Calculations on Y3CuAl3Si2 [P-62m] with r2SCAN yield a C11 of 149 GPa, a C12 of 59.7 GPa, a C13 of 60.4 GPa, a C33 of 177 GPa and a C44 of 90.4 GPa.
With r2SCAN, we obtain for MoRh6Sn [P4/mmm] a C11 of 396 GPa, a C12 of 187 GPa, a C13 of 182 GPa, a C33 of 370 GPa, a C44 of 142 GPa and a C66 of 177 GPa.
Calculations on Y5AuSe4 [I4/m] with r2SCAN yield a C11 of 151 GPa, a C12 of 43.8 GPa, a C13 of 24.8 GPa, a C33 of 188 GPa, a C44 of 30.3 GPa and a C66 of 43.2 GPa.
With r2SCAN, we obtain for SrBaSi$_{4}$ [C222$_{1}$, #20] a C44 of 47.6 GPa, a C55 of 51.3 GPa and a C66 of 25.2 GPa.